Simulation summary

| crystal | symmetry | case | experimental value | functional | remark | result |
|---|---|---|---|---|---|---|
| SrCrMn2F8 | Cmmm, No. 65 | - | - | PBEsol | not the ground state | θD^el 313.9 K |
| HfFeB4 | Cmmm, No. 65 | (010) slab, 9.0 Å film | - | GAM | - | average DOS within approximately ±0.2 eV of the Fermi level 0.377 states/eV per atom |
| Na2Li2PbSb2 | - | film with its surfaces parallel to the (10-11) planes, about 8 Å thick (on the ordered crystal's own axes), with Cu for the outermost Li | - | HSEsol | - | IP 4.1 eV |
| dibarium silicide | P31m, No. 157 | Ga dopant on a Si site (3-fold site), 1 in 9 | - | PBEsol | - | substitution energy 0.5 eV |
| Au4Cu | I4/mmm, No. 139 | Pd dopant on an Au site (next to 8 Au and 4 Cu), 1 in 20 | - | PBEsol | - | substitution energy -0.4 eV |
| NbW3S6Se2 | Imm2, No. 44 | Bi dopant on a Se site, 1 in 4 | - | PET-MAD-S 1.6 (machine-learned potential) | doubtful: it includes the strain energy of another functional's geometry | substitution energy 2.0 eV |
| Y3Sc5S8 | R-3m, No. 166 | Bi dopant on a Sc site (site 1 of 3), 1 in 10 | - | BEEF-vdW | doubtful: it includes the strain energy of another functional's geometry | substitution energy 3.5 eV |
| ErPd2Sn | Fm-3m | (110) surface, 4.7 Å film | - | PBEsol | - | magnetic moment per atom 0.6 μB per atom |
| In3Al4P2As5 | Cm, No. 8 | - | - | PBEsol | - | average electron effective mass 0.08 m0 |
| ordered AlAs0.375Sb0.625 | Pm, No. 6 | Bi dopant on a Sb site (site 2 of 4), 1 in 20 | - | PBEsol | - | substitution energy 0.5 eV |
| V3C | Pmmn, No. 59 | (100) slab, 4.1 Å film | - | PBEsol | - | average DOS within approximately ±0.2 eV of the Fermi level 1.235 states/eV per atom |
| Sc6IrTe2 | P31m, No. 157 | Se dopant on a Te site, 1 in 12 | - | PBEsol | - | substitution energy -0.5 eV |
| zinc bromide | - | two-dimensional structure | - | r2SCAN | - | lattice parameter a 3.856 Å; vertical distance between the top and bottom atoms 2.942 Å |
| In3GeO6 | Cmc21, No. 36 | - | - | r2SCAN+SOC | - | average DOS within approximately ±0.4 eV of the Fermi level 0.107 states/eV per atom |
| Sr7Ag3 | P63mc, No. 186 | Li dopant on an Ag site, 16.7% Li | - | HSE12s | - | average DOS within approximately ±0.4 eV of the Fermi level 0.814 states/eV per atom |
| K2TeBr4I2 | C2/m, No. 12 | neutral I monovacancy, 36-atom cell, from the pure elements | - | PBEsol | - | formation energy E_f 1.3 eV |
| Hf2Zr2C3 | P-1 | neutral Zr vacancy, 28-atom cell | - | r2SCAN+rVV10 | - | average DOS within approximately ±0.4 eV of the Fermi level 0.326 states/eV per atom |
| PtNi2Cu3 | P3m1, No. 156 | (11-20) slab, 7.8 Å film | - | HSE06 | - | average DOS within approximately ±0.2 eV of the Fermi level 0.266 states/eV per atom; degree of spin polarisation around EF -10.35 %; maximum site-projected spin moment 1.058 μ_B |
| trigonal lithium potassium sulfate | - | Cd dopant on a Li site, 1 in 6 | - | LDA | - | total magnetization of the cell 1 μ_B; maximum site-projected spin moment 0.220 μ_B |
| CdZnSnSe4 | I-4, No. 82 | neutral interstitial O, 35-atom cell, from the pure elements | - | HSE06 | - | formation energy E_f -0.1 eV |
| Ta3InB2 | P63/mmc, No. 194 | Mo dopant on a Ta site (3-fold site), 1 in 18 | - | PBEsol | - | average DOS within approximately ±0.4 eV of the Fermi level 0.304 states/eV per atom |
| CoNiInSb | P21 | - | - | r2SCAN | - | average DOS within approximately ±0.2 eV of the Fermi level 0.556 states/eV per atom |
| FeNi6Ge | P4/mmm, No. 123 | neutral Ge monovacancy, 32-atom cell, from the pure elements | - | r2SCAN | - | formation energy E_f 2.3 eV |
| Au2Al | Pnma, No. 62 | (001) slab, 4.4 Å film | bulk Au2Al (phase not stated): band gap = 0 eV (metallic, no gap) | PBEsol | - | calculated electronic band gap 0.0 eV |